First-principles data

C on Si's site with added H near the interface of SiO2 on Si0.75Ge0.25(001) strained to Si, in the Si0.75Ge0.25, 3.5 Å away from interface 1 by HISS (remark: one site in one model; shallow levels aren't counted) => stable charge state at the VBM of Si0.75Ge0.25 1 e, equilibrium charge state with EF at the conduction band edge of Si0.75Ge0.25 -1 e